Calculated properties

1. GeLa₆P₂Se₃ (space group No. 12): r2SCAN+rVV10 n(La 5d) per atom summed over filled states 2.0, n(La 4f) per atom summed over filled states 0.2, barycentre of the filled part of the La 4f band referenced to the Fermi energy -2.22 eV, n(Ge 4s) per atom summed over filled states 1.3, barycentre of the filled part of the Ge 4s band referenced to the Fermi energy -7.58 eV, n(Ge 4p) per atom summed over filled states 3.0
2. Fe₂La₂NSi₂ (space group No. 12): r2SCAN n(Si 3p) per atom summed over filled states 3.0, barycentre of the filled part of the Si 3p band referenced to the Fermi energy -2.66 eV, n(N 2p) per atom summed over filled states 4.0, barycentre of the filled part of the N 2p band referenced to the Fermi energy -4.60 eV